[r²SCAN] LiBaCu2P2 (P-3m1): electric field gradient V_zz at Li = 0.02 ×10²¹ V/m², electric field gradient V_zz at Ba = -9.20 ×10²¹ V/m², EFG asymmetry (Ba) = 0.00, unsigned quadrupole coupling constant (QCC) of Ba = 52.5 MHz, highest pure quadrupole resonance frequency of barium = 26.2 MHz, electric field gradient V_zz at Cu = 2.10 ×10²¹ V/m²
[r²SCAN] Ti4Al2CN (P-3m1): DOS at E_F = 0.51 per eV per atom
[r²SCAN] Y4RhAg3 (P4/mmm): distance between the nearest yttrium and rhodium atoms = 3.00 Å, distance between the nearest yttrium and silver atoms = 3.12 Å
[r²SCAN] Ta5Ir4Au (P4/mmm): reflectance at 450 nm = 54 %, reflectance at 550 nm = 50 %, reflectance at 633 nm = 42 %, reflectance at 650 nm = 41 %